DFT results

According to PBEsol, the Sc-doped Σ3(110) twist grain boundary in bcc molybdenum (A = 0.84 nm² per solute) (remark: the same calculation in r2SCAN missed its lab check) has a segregation energy from a substitutional site in bulk Mo (negative if bound) (most stable site) of 0.15 eV.